Calculated properties

Calculations on CaNiCoC₂ (calcium nickel cobalt carbide) (space group #119) with r²SCAN+rVV10 (remark: doubtful: it includes the strain energy of another functional's geometry) yield an enthalpy of formation of 0.03 eV per atom.